Ga2Al2NAs3 (space group #8) was studied in GFN1-xTB (tight binding), where its volume equals 20 Å³ per atom.